Calculated properties

Calculations on rhombohedral Cs1 S2 Yb1 (R3̄m, No. 166) with r2SCAN+rVV10 yield a phonon free energy at 50 K of 26 meV/atom, a phonon free energy at 100 K of 21 meV/atom, a phonon free energy at 200 K of -2 meV/atom, a phonon free energy at 298 K of -37 meV/atom, a phonon free energy at 600 K of -185 meV/atom and a phonon free energy at 1000 K of -442 meV/atom.
With r²SCAN, we obtain for cubic Cs2 Ir1 K1 O6 (Fm3̄m, No. 225) a phonon free energy at 50 K of 53 meV/atom, a phonon free energy at 100 K of 48 meV/atom, a phonon free energy at 200 K of 30 meV/atom, a phonon free energy at 298 K of 4 meV/atom, a phonon free energy at 600 K of -116 meV/atom and a phonon free energy at 1000 K of -331 meV/atom.
With r2SCAN+rVV10, we obtain for rhombohedral Ba3 In1 S6 Y1 (R3̄c, No. 167) a phonon free energy at 50 K of 30 meV/atom, a phonon free energy at 100 K of 25 meV/atom, a phonon free energy at 200 K of 5 meV/atom, a phonon free energy at 298 K of -26 meV/atom, a phonon free energy at 600 K of -164 meV/atom and a phonon free energy at 1000 K of -407 meV/atom.
With r2SCAN+rVV10, we obtain for CaLaPS (R3m) a phonon free energy at 50 K of 33 meV/atom, a phonon free energy at 100 K of 30 meV/atom, a phonon free energy at 200 K of 14 meV/atom, a phonon free energy at 298 K of -14 meV/atom, a phonon free energy at 600 K of -140 meV/atom and a phonon free energy at 1000 K of -367 meV/atom.
Calculations on cubic Co1 Nb1 O6 Sr2 (Fm3̄m, No. 225) with r2SCAN+U yield a phonon free energy at 50 K of 64 meV/atom, a phonon free energy at 100 K of 63 meV/atom, a phonon free energy at 200 K of 53 meV/atom, a phonon free energy at 298 K of 36 meV/atom, a phonon free energy at 600 K of -52 meV/atom and a phonon free energy at 1000 K of -226 meV/atom.
Calculations on Tm6Zn23 (Fm-3m) with r²SCAN yield a phonon free energy at 50 K of 24 meV/atom, a phonon free energy at 100 K of 19 meV/atom, a phonon free energy at 200 K of -4 meV/atom, a phonon free energy at 298 K of -38 meV/atom, a phonon free energy at 600 K of -187 meV/atom and a phonon free energy at 1000 K of -445 meV/atom.
With r²SCAN, we obtain for monoclinic Nb2 Se1 (C2/m, No. 12) a phonon free energy at 50 K of 32 meV/atom, a phonon free energy at 100 K of 29 meV/atom, a phonon free energy at 200 K of 12 meV/atom, a phonon free energy at 298 K of -16 meV/atom, a phonon free energy at 600 K of -145 meV/atom and a phonon free energy at 1000 K of -374 meV/atom.
Calculations on orthorhombic C1 Cl1 La2 N3 (Cmmm, No. 65) with r²SCAN yield a phonon free energy at 50 K of 74 meV/atom, a phonon free energy at 100 K of 71 meV/atom, a phonon free energy at 200 K of 58 meV/atom, a phonon free energy at 298 K of 37 meV/atom, a phonon free energy at 600 K of -64 meV/atom and a phonon free energy at 1000 K of -252 meV/atom.
Calculations on AlNbO4 (P2/c) with r²SCAN yield a phonon free energy at 50 K of 80 meV/atom, a phonon free energy at 100 K of 79 meV/atom, a phonon free energy at 200 K of 74 meV/atom, a phonon free energy at 298 K of 63 meV/atom, a phonon free energy at 600 K of -6 meV/atom and a phonon free energy at 1000 K of -150 meV/atom.
Calculations on trigonal Co1 O2 Se2 Sr2 Zn1 (P3m1, No. 156) with r²SCAN yield a phonon free energy at 50 K of 38 meV/atom, a phonon free energy at 100 K of 34 meV/atom, a phonon free energy at 200 K of 16 meV/atom, a phonon free energy at 298 K of -12 meV/atom, a phonon free energy at 600 K of -139 meV/atom and a phonon free energy at 1000 K of -366 meV/atom.
With r2SCAN+rVV10, we obtain for C6H8BKN4 (Cmc21) a phonon free energy at 50 K of 200 meV/atom, a phonon free energy at 100 K of 199 meV/atom, a phonon free energy at 200 K of 193 meV/atom, a phonon free energy at 298 K of 183 meV/atom, a phonon free energy at 600 K of 135 meV/atom and a phonon free energy at 1000 K of 33 meV/atom.
With r²SCAN, we obtain for monoclinic Dy1 Li1 O12 P4 (C2/c, No. 15) a phonon free energy at 50 K of 98 meV/atom, a phonon free energy at 100 K of 97 meV/atom, a phonon free energy at 200 K of 90 meV/atom, a phonon free energy at 298 K of 77 meV/atom, a phonon free energy at 600 K of 8 meV/atom and a phonon free energy at 1000 K of -135 meV/atom.